Calculated properties

compound  space group  case  functional  remark  result
layer of (100)-oriented o-Hf₀.₅Zr₀.₅O₂ with an amorphous SiO₂ underlayer  -  O atom (bonded to 1 Al at 1.74 Å and 1 Zr at 1.89 Å with an angle of 126°; bonded to the added Al; 0.5 Å into the orthorhombic Hf0.5Zr0.5O2 from the interface) at an O vacancy with 2 Al in place of Hf and Zr beside it (charge -2; 1.0 Å into the orthorhombic Hf0.5Zr0.5O2 from the interface) in a stack  r²SCAN ΔSCF on HSE06 geometries  atoms' shifts narrowly missed their lab check; one small model of the interface; the alloy is an ordered stand-in  O 1s binding-energy shift relative to the defect-free orthorhombic Hf₀.₅Zr₀.₅O₂ mean line -1.13 eV
Al₇GaN₈  Cm, monoclinic  Re on the Al site, an ordered alloy, on the 4b site with 4 N neighbours at a mean 1.89 Å  DD-RSH-CAM  a charge may not be stable  lower end of the stable charge-state range -2 e
amorphous organosilicate dielectric (SiCOH) with a CH₂ bridge fraction of 0.25 (model composition Si₃₂C₁₆O₄₈H₃₂)  -  reaction Si-C + CH3OH → Si-OCH3 + H-C of one molecule with one Si-C bond, at one 1.86 Å bond picked for a low transition state, with the attacked Si bonded to 3 O and 1 C, and the leaving C to 2 H and 2 Si at angles of 108°, 111° and 114° to the bond  r²SCAN+rVV10  the glass is a bond-switching model  zero-point energy correction to the pre-reaction complex energy (relative to the free gas and the empty glass) 0.07 eV; ΔE_ZPE at the TS (vs. free gas + empty glass) -0.08 eV; ZPE(products) − ZPE(free reactant molecule) − ZPE(empty glass) 0.07 eV
the reaction HBr* + O* → OH* + Br* on Mo/Si-terminated tetragonal MoSi2(110)  -  -  optB88-vdW//rev-vdW-DF2  the same calculation in rev-vdW-DF2 missed its lab check  activation energy relative to the separately adsorbed reactants 0.22 eV
hydroxylated monoclinic HfO₂(001) surface (7.6 bridging OH/nm²)  -  C atom (in C9H17N2Zr; bonded to 3 H and N; one of 3 alike) of the adsorbed product of the step O-H* + ZrCp(NMe2)3 → O-Zr(C5H5)(NMe2)2* + HNMe2, coverage 0.95 per nm²  PBEsol ΔSCF on r²SCAN+rVV10 geometries  not checked against measurements; the product may have lower forms  C 1s BE shift vs. C bonded to 3 H and N in ZrCp(NMe2)3(g) -0.65 eV
bond scission in adsorbed HfNCl₃ yielding HfCl₃* + N* on the Hf/N termination of HfN(100)  -  -  optB88-vdW//rev-vdW-DF2  the same calculation in rev-vdW-DF2 missed its lab check; the saddle has no imaginary mode on a rigid slab; the barrier may be too low, as DFT didn't follow the whole path  activation energy from the adsorbed reactant 3.76 eV
hafnium zirconate (HfZrO₄)  P2₁, monoclinic  Gd on the Hf site, an ordered alloy, in the growth that favours it most, with chemical potentials relative to the elements of -7.92 eV for Gd and -9.21 eV for Hf  r²SCAN with HSE06 band edges + a polaron self-interaction correction  the guest's 4f shell is frozen; not checked against measurements  defect formation energy at the valence band maximum (q = 0) 1.89 eV
ZrO₂:Sr (Pca2₁, 6.25% cation-site substitution, 3.12% of O sites vacant for charge balance)  -  (001) film at -2% biaxial strain, one quasi-random Zr30Sr2O62 cell, uniform polarization reversal with oxygen crossing the cation planes, through Pbcm  LDA  the same calculation in r2SCAN+rVV10 missed its lab check; real films switch at far lower fields  forward-switching intrinsic E_c, from the steepest gradient of the energy–polarization path 19.0 MV/cm; ideal coercive field from the steepest point of the switching energy profile, backward 18.2 MV/cm
cadmium monosulfide (CdS)  F4̄3m, cubic  in tension along [111], other stresses relaxed  r²SCAN  on a k-mesh that may miss the band edges  calculated energy gap E_g at tensile strain ε = 20% 0.97 eV
α-cristobalite SiO2(101) with 4.9 single silanols per nm²  -  reaction In-O-H* + AlMe3 → In-O-AlMe2* + CH4 (next cycle's ligand exchange; following O-H* + InMe3 → O-InMe2* + CH4 and then O-InMe2* + H2O → O-InMe(OH)* + CH4 and then O-InMe(OH)* + H2O → O-In(OH)2* + CH4; the grafted In is bonded to one O and one OH of the surface), 1.63 nm² cell  HSE06-D3(BJ)//r²SCAN+rVV10  r2SCAN+rVV10 missed its lab check on barriers; the barrier counts from a state in which a bond has already changed; the starting surface has a lower form  TS energy relative to isolated reactants -1.12 eV; reverse barrier from an intermediate 1.46 eV
zirconium disilicide (ZrSi₂)  Cmcm, orthorhombic  Ar at a vacancy trap on the Si sublattice, the lowest of the inequivalent Si sites, Ar next to 12 Si and 4 Zr  r²SCAN  not checked against measurements; includes the vacancy's move to another kind of site  interstitial Ar–vacancy binding energy without zero-point correction (positive = attractive) 3.62 eV; E_b of interstitial Ar to the vacancy (with ZPE, E_b > 0 for attraction) 3.64 eV
nitrided SiO₂ film on the polar 4H-SiC surfaces  -  Si atom (bonded to 2 O at 1.64 to 1.66 Å, 1 C at 2.00 Å and 1 Si at 2.53 Å; 1.4 Å from the defect's centre; 1.3 Å into the amorphous SiO2 from the interface at the C face (000-1) of 4H-SiC) at an O vacancy (charge 0; 1.5 Å into the amorphous SiO2 from the interface at the C face (000-1) of 4H-SiC) in a stack  PBEsol ΔSCF on HSE06 geometries  atoms' shifts narrowly missed their lab check; one small model of the interface; the frozen core made Si's shifts 12% too large in test molecules; includes this model's interface dipole  Si 2p core-level shift relative to the mean binding energy inside defect-free 4H-SiC 1.45 eV; initial-state (IS) core-level shift ΔE_IS of Si 2p, with the mean binding energy inside defect-free 4H-SiC taken as zero 1.09 eV; Si 2p binding energy shift due to final-state effects, relative to the average inside the 4H-SiC with the defect absent 0.36 eV
Ge(111):H (1 H per top Ge)  -  etch step (*Ge)GeH2F + HF(g) + H2O(g) → *GeH + GeH2F2(g) + H2O(g) (HF breaking the last Ge-Ge back bond, with H2O as the proton's relay), 1.25 nm² cell  r²SCAN+rVV10  not checked against measurements  simultaneous adsorption energy of both reactant molecules (below zero when bound) -1.01 eV; ΔE (separated reactants → separated products) -0.04 eV; energy change on forming the adsorbed products from the separated reactants -0.54 eV; energy change on desorption of both gaseous product molecules 0.50 eV
Si₃N₄/GaN system (polar GaN orientations)  -  interstitial H (charge -1; 4.6 Å into the GaN from the interface at the N face (000-1) of GaN; nearest its centre are H at 0.0 Å, Ga at 1.8 Å and Ga at 1.9 Å) in a stack  PBEsol on HSE06 geometries  atoms' shifts narrowly missed their lab check; one small model of the interface  change in initial-state Ga 2p binding energy caused by the defect at one atom 1.8 Å from its centre -0.71 eV; mean defect-induced chemical shift of the gallium 2p binding energy (initial state, 2 atoms at 1.9 Å from the defect centre) -0.65 eV; initial-state ΔBE(N 1s) due to the defect (single atom, 3rd highest ΔBE of 3 site types 2.3 Å from defect center) -0.71 eV; initial-state N 1s BE shift due to the defect for the atom with the 2nd highest of 3 distinct values 2.3 Å from its center -0.61 eV; initial-state N 1s binding-energy shift caused by the defect (mean over 2 atoms 2.3 Å from the defect's centre, the highest in value of 3 sorts there) -0.47 eV; mean defect-induced chemical shift of the nitrogen 1s binding energy (initial state, 2 atoms at 2.4 Å from the defect centre) -0.77 eV
2H-MoS2  P63/mmc  Se on S's site next to interstitial H, 2H polytype, at the measured lattice, charge -1, Cs symmetry, local vibrational mode: the 3rd highest of 3, a bend or wag of H across its bond to S  r²SCAN  -  harmonic frequency 654 1/cm; harmonic frequency with ³⁴S substituted for ³²S at a site 1.44 Å from the defect's H 653 1/cm
gaseous Si(OMe)3(acac)⁻  -  doublet, anion of: (acetylacetonato)trimethoxysilane  ωB97X-D3(BJ)  -  highest net spin population on one methoxy moiety from Hirshfeld partitioning 0.01; acetylacetonato ligand Hirshfeld spin population 0.96
zinc-blende aluminium arsenide  F4̄3m, cubic  La on the Al site adjacent to an Al vacancy, in the lowest form on its migration path  PBEsol  not checked against measurements  lowest principal elastic dipole moment at charge -3 and E_F = E_v (positive sign: defect expands the lattice) -7.5 eV; middle principal elastic dipole moment at charge -3, Fermi level at VBM (sign convention: positive expands the crystal) 4.6 eV; maximum eigenvalue of the elastic dipole tensor P_ij for q = -3 and E_F = E_VBM (positive = expansive) 5.4 eV
a-Ga-Zn-O (cation ratio Ga:Zn = 1:1)  -  Zn atom (bonded to 4 O; 3.41 Å from the defect) at an O vacancy holding two H (charge +2; as one H on metal and a hydroxyl; the missing O was bonded to 2 Ga and 1 Zn; nearest metals Ga at 1.7 Å, Ga at 1.9 Å, Zn at 2.3 Å, Zn at 2.7 Å and Ga at 3.4 Å)  HSE06 on r²SCAN geometries  such values missed their lab check; a learned potential made the glass  ⁶⁷Zn C_Q -30.2 MHz
clean rutile TiO₂ (110) surface  -  ordered monolayer of the phosphonic acid C11H25O4P (R-PO(OH)2 → RPO3H* + H*, R = 11-hydroxyundecyl, H* on a surface anion), 5.23 molecules per nm², 2 per cell  rev-vdW-DF2  not checked against measurements; sensitive to the slab's thickness; not every molecule is bonded to the surface; protons moved, so the layer isn't quite the equation's product  energy change per molecule on reaction of the gas with the uncoated surface (negative if energy is released) -2.85 eV; grafting energy per unit area from the vapour onto the ungrafted surface (negative = favourable) -14.9 eV/nm²
sapphire (aluminum(III) oxide)  -  F on the O site adjacent to Zn on the Al site, charge -1, spin 1/2, about C1 symmetry, nucleus: Zn with 3 O at 1.93 to 2.24 Å and 1 F at 2.06 Å, part of the defect and with the most spin  DD-PBE0 on HSE06 geometries  this charge is never the stable one  ⁶⁷Zn quadrupolar coupling constant C_Q 19.6 MHz; net spin within the atom's Voronoi cell 0.227 electrons
N₂O* → N₂* + O* on Mo(110) already carrying 4.5 × 10¹⁴ N(CH₃)₂/cm²  -  1.12 nm² cell  harmonic transition-state theory on rev-vdW-DF2  this method missed its lab check on clean surfaces' barriers; the barrier may be far too high, as the path may not begin at the reactant's lowest pose; the barrier may be far too high, as the top wasn't joined to the reactant; no saddle, as the path falls straight to the products  300 °C reverse rate constant per site at unit coverages, log10(k/s⁻¹) -20.0
Al(CH2CHCH2)Cl2 adsorbed on Al-terminated Ni2Al3(10-11)  -  -  RPBE//rev-vdW-DF2  the same calculation in rev-vdW-DF2 missed its lab check  adsorption energy, with more negative values meaning stronger binding -1.60 eV; ΔE_f [Al(s), CH₄(g), HCl(g), H₂(g) reference] 0.04 eV
reaction Rh(acac)(cod)* + O* → Rh(cod)* + CH3C(O)2CHC(CH3)O* on Rh(111) precovered with 7.6 O per nm²  -  1.57 nm² cell, acac: acetylacetonate, cod: 1,5-cyclooctadiene  harmonic transition-state theory on optB88-vdW//rev-vdW-DF2  the same calculation in rev-vdW-DF2 missed its lab check on clean surfaces' barriers; the layer rearranges into a higher form than its reference, and a lower one may exist; the layer has a lower arrangement that the search missed; the barrier may be too high, as the path starts above the reactants' lowest state; the search may have missed a lower arrangement of the layer; the barrier may be too low, as DFT didn't follow the whole path; DFT didn't follow the whole path; may be too fast, as any rise to the separated fragments isn't counted  log10 of the forward rate constant in s⁻¹ at 200 °C, per site at unit coverages -6.8; log10 of the forward rate constant in s⁻¹ at 300 °C, per site at unit coverages -3.6; log10 of the forward rate constant in s⁻¹ at 400 °C, per site at unit coverages -1.3
3C-carborundum  -  N interstitial, charge +1, 2 unpaired electrons  HSE06  from a small supercell, whose images affect the defect strongly  smallest eigenvalue of the on-site force-constant matrix of N 8.0 eV/Å²; intermediate principal value of the onsite force-constant tensor Φ_ii of the nitrogen atom 30.1 eV/Å²; largest eigenvalue of the on-site force-constant matrix of N 56.3 eV/Å²
HfO₂/SiO₂ on strained Si₀.₇₅Ge₀.₂₅(001) lattice-matched in plane to Si  -  O atom (bonded to 1 Si at 1.62 Å and 1 Al at 1.69 Å with an angle of 133°; bonded to the added Al; 0.1 Å into the amorphous SiO2 from the Si0.75Ge0.25/SiO2 interface at the channel's lower face) at a Si dangling bond (backed by two Ge and one O) with Al in place of the Si (charge 0; 0.7 Å into the Si0.75Ge0.25 from the Si0.75Ge0.25/SiO2 interface at the channel's lower face) in a stack  PBEsol ΔSCF on HSE06 geometries  atoms' shifts narrowly missed their lab check; one small model of the interface; the alloy is an ordered stand-in  change in the same atom's O 1s binding energy on introducing the defect -0.60 eV; O 1s binding-energy shift excluding final-state screening, vs. the same atom with no defect -0.49 eV; O 1s chemical shift due to final-state effects, relative to the same atom in the defect-free system -0.11 eV
Mn substituting for Al at the coincidence interface of Al-terminated θ-CuAl2(001) with two sheets of graphene  -  one solute atom per 1.08 nm², matched at 3:20 surface cells, rotated by 15°, graphene strained by 3.5% and -0.4%  RPBE+D4  not checked against measurements; an idealized interface, with no sites tried inside the graphene; its dispersion energy is unsure; its electronic state is unsure  impurity segregation energy at the most favourable site with respect to a substitutional lattice site in bulk CuAl₂ (negative = exothermic) 0.03 eV
the aqueous cleavage of the Ge-O bond of GeH2(GeH3)-OH (a cluster model of germanium) by water  -  3 further explicit waters, in pure water, associative path  ωB97M-V/SMD//B3LYP-D4  this method missed its lab check; the change with temperature is unreliable  free energy of activation ΔG_act (80 °C, max. rise from reactants or any prior minimum) 110.3 kJ/mol; log₁₀(k_TST/s⁻¹) per bond (pure H₂O, 80 °C) -3.4; free energy of activation ΔG_act (160 °C, max. rise from reactants or any prior minimum) 122.8 kJ/mol; log₁₀(k_TST/s⁻¹) per bond (pure H₂O, 160 °C) -1.8
GaN(101̄0) (clean surface)  -  surface Ga atom (bonded to 3 N, and to O of the adsorbate; level with the adsorbate-free surface's top heavy atom; Ga-N 1.87 to 1.95 Å, Ga-adsorbate O 2.16 Å) beside intact adsorbed CO2, coverage 1.01 per nm²  HSE06 ΔSCF on r²SCAN+rVV10 geometries  its lab check passed, but had no case like this  Ga 2p3/2 core-level shift with respect to the substrate line 0.62 eV
antipolar orthorhombic (Pbca) HfO2 with Be on 3.12% of the cation sites and compensating vacancies on 1.56% of the O sites  -  clamped to the polar phase's (001) plane at -2% biaxial strain, in its own lowest orientation, one quasi-random Hf31BeO63 cell  PBEsol  not checked against measurements  calculated energy gap (counting any defect levels) 3.78 eV
sphalerite zinc monoselenide  -  Sb on the Se site, charge -1, no free-carrier scattering, 1e20 defects/cm³  r²SCAN + T-matrix and Boltzmann transport  this method missed its lab check on dopants that give free carriers; the change in the bonds probably reaches beyond the atoms calculated  average mass-only phonon-defect scattering rate at 0.5 THz 0.0078 ns⁻¹; average mass-only phonon-defect scattering rate at 1 THz 0.18 ns⁻¹; average mass-only phonon-defect scattering rate at 1.5 THz 1.9 ns⁻¹; average mass-only phonon-defect scattering rate at 2 THz 6.2 ns⁻¹; average mass-only phonon-defect scattering rate at 3 THz 3.3 ns⁻¹
a-In-Ga-O (cation ratio In:Ga = 3:1)  -  O atom (neighbours Ga at 1.84 Å (which has 4 O), In at 2.16 Å (6 O), In at 2.18 Å (6 O), In at 2.52 Å (6 O)), defect-free, quenched sample 5, 1 eV broadening, energy scale calibrated to ZnO's measured peak  LAK with a full core hole on r²SCAN geometries  not checked against measurements; a learned potential made the glass  O K-edge XAS peak cross-section (1st of 3 peaks) 1.16 Mb; O K-edge absorption cross section at the 2nd of 3 peaks 0.81 Mb; O K-edge XANES intensity at the top of peak 3 of 3 (as a cross section) 0.44 Mb
a-In–Ga–Zn–O with cation ratio In:Ga:Zn = 1:2:1  -  O atom (bonded to 2 Ga and 1 Zn; 3.81 Å from the defect) at an O vacancy (charge +2; the missing O was bonded to 1 In, 2 Ga and 1 Zn; nearest metals In at 2.2 Å, Ga at 2.3 Å, Ga at 2.3 Å, Zn at 2.4 Å and Ga at 3.2 Å)  HSE06 on r²SCAN geometries  such values missed their lab check; a learned potential made the glass; includes a lasting rearrangement of the glass  ¹⁷O quadrupole coupling C_Q (eQV_zz/h) 5.90 MHz